39R-SiC in R3m, +1.5% strain applied along the [0001] axis / GGA-PBEsol / a: 3.077 angstrom / c-axis lattice parameter: 99.70 angstrom / ρ: 3.177 g/cm3 / mean NN distance: 1.890 angstrom / shortest Si nearest-neighbour distance: 1.889 angstrom / longest Si–neighbour distance in the first coordination sphere: 1.915 angstrom; vs observed: unstrained SiC (33R, R3m): a = 3.073, c = 82.94 Å (hexagonal axes); unstrained SiC (phase not stated): density = 3200 kg/m³ (filament)
FeInO₃ in R3c, spin polarization neglected / DFT-LDA / a: 5.164 angstrom / c-axis lattice parameter: 12.74 angstrom / ρ: 7.402 g/cm3 / mean NN distance: 1.930 angstrom
Ni₂FeO₄ in Fd-3m / GGA-PBEsol (remark: doubtful) / a: 7.989 angstrom / ρ: 6.182 g/cm3 / mean NN distance: 1.835 angstrom / shortest Ni nearest-neighbour distance: 1.967 angstrom / longest Ni–neighbour distance in the first coordination sphere: 1.967 angstrom
Pt₄GeV in P-6m2, +1.2% (0001) biaxial strain / r2SCAN meta-GGA / a: 4.406 angstrom / c-axis lattice parameter: 5.479 angstrom / ρ: 16.30 g/cm3 / mean NN distance: 2.587 angstrom / shortest V nearest-neighbour distance: 2.544 angstrom / longest V–neighbour distance in the first coordination sphere: 2.874 angstrom